When amorphous (SiO2)0.82(BaO)0.18 is calculated with r2SCAN (remark: a learned potential made the glass), the low-frequency dielectric constant is 5.70.
We ran r2SCAN on amorphous (ZnO)0.788(In2O3)0.121(Ga2O3)0.091 (remark: a learned potential made the glass) and found that its low-frequency dielectric constant is 13.3.
We ran r2SCAN on amorphous 39.9In2O3·39.2SiO2·21GeO2 (remark: a learned potential made the glass) and found that its low-frequency dielectric constant is 11.6.
We ran r2SCAN on amorphous Ta60Nb33Zr7 oxide (remark: a learned potential made the glass) and found that its low-frequency dielectric constant is 19.3.
When amorphous 20.7Al2O3·33.3SiO2·33.3TiO2·12.7B2O3 is calculated with r2SCAN (remark: a learned potential made the glass), the low-frequency dielectric constant is 8.19.
When amorphous 73.4SnO2·14.6Al2O3·12In2O3 is calculated with r2SCAN (remark: a learned potential made the glass), the low-frequency dielectric constant is 14.6.
When amorphous Si27C33N12H28 (at.%, 2.450 g/cc) is calculated with r2SCAN (remark: a learned potential made the glass), the low-frequency dielectric constant is 8.14.
When amorphous 47.1Ta2O5·52.9SiO2 is calculated with r2SCAN (remark: a learned potential made the glass), the low-frequency dielectric constant is 10.5.
We ran r2SCAN on amorphous Si49Se51 (remark: a learned potential made the glass) and found that its low-frequency dielectric constant is 7.90.
We ran r2SCAN on amorphous Si94B6 oxynitride with 16% N (remark: a learned potential made the glass) and found that its low-frequency dielectric constant is 4.44.
When amorphous Hf0.89Al0.11O0.912N0.688 is calculated with r2SCAN (remark: a learned potential made the glass), the low-frequency dielectric constant is 21.4.
When amorphous Si0.78B0.22O0.849N0.694 is calculated with r2SCAN (remark: a learned potential made the glass), the low-frequency dielectric constant is 5.60.
We ran r2SCAN on amorphous 69ZrO2·18SrO·13TiO2 (remark: a learned potential made the glass) and found that its low-frequency dielectric constant is 21.5.
We ran r2SCAN on amorphous Hf67Ti33 oxide (remark: a learned potential made the glass) and found that its low-frequency dielectric constant is 22.3.
We ran r2SCAN on amorphous 66.7TiO2·27.5HfO2·5.8Al2O3 (remark: a learned potential made the glass) and found that its low-frequency dielectric constant is 22.6.
When amorphous 61.5ZrO2·26.8TiO2·11.7La2O3 is calculated with r2SCAN (remark: a learned potential made the glass), the low-frequency dielectric constant is 24.8.
We ran r2SCAN on amorphous (In2O3)0.342(ZnO)0.658 (remark: a learned potential made the glass) and found that its low-frequency dielectric constant is 14.2.
When amorphous Sn48Ga32In20 oxide is calculated with r2SCAN (remark: a learned potential made the glass), the low-frequency dielectric constant is 13.6.
We ran r2SCAN on amorphous Zr12Te88 oxide (remark: a learned potential made the glass) and found that its low-frequency dielectric constant is 22.3.
When amorphous (GeO2)0.52(ZrO2)0.3(TiO2)0.18 is calculated with r2SCAN (remark: a learned potential made the glass), the low-frequency dielectric constant is 12.8.
When amorphous Si50Ge29Al21 oxide is calculated with r2SCAN (remark: a learned potential made the glass), the low-frequency dielectric constant is 4.94.
When amorphous 66.3HfO2·12.9Al2O3·9.8Nb2O5·11SiO2 is calculated with r2SCAN (remark: a learned potential made the glass), the low-frequency dielectric constant is 15.4.
When amorphous 58.7La2O3·41.3TiO2 is calculated with r2SCAN (remark: a learned potential made the glass), the low-frequency dielectric constant is 24.5.
We ran r2SCAN on amorphous 34.4B2O3·23Al2O3·36.1SiO2·6.6P2O5 (remark: a learned potential made the glass) and found that its low-frequency dielectric constant is 4.27.
When amorphous (La2O3)0.741(SiO2)0.214(Al2O3)0.045 is calculated with r2SCAN (remark: a learned potential made the glass), the low-frequency dielectric constant is 22.6.
When amorphous Y75Ti16Zr9 oxide is calculated with r2SCAN (remark: a learned potential made the glass), the low-frequency dielectric constant is 22.1.
When amorphous (ZrO2)0.95(HfO2)0.05 is calculated with r2SCAN (remark: a learned potential made the glass), the low-frequency dielectric constant is 23.5.
We ran r2SCAN on amorphous Ta50Zr30Hf20 oxide (remark: a learned potential made the glass) and found that its low-frequency dielectric constant is 21.0.
When amorphous 54SiO2·39BaO·7MgO is calculated with r2SCAN (remark: a learned potential made the glass), the low-frequency dielectric constant is 10.1.
We ran r2SCAN on amorphous 20.8Y2O3·18.1Ta2O5·36.1TiO2·25HfO2 (remark: a learned potential made the glass) and found that its low-frequency dielectric constant is 21.9.
When amorphous 42.2ZrO2·31.4TiO2·18.4SiO2·8.1Y2O3 is calculated with r2SCAN (remark: a learned potential made the glass), the low-frequency dielectric constant is 17.9.
We ran r2SCAN on amorphous 58.8ZrO2·28.2HfO2·13La2O3 (remark: a learned potential made the glass) and found that its low-frequency dielectric constant is 23.3.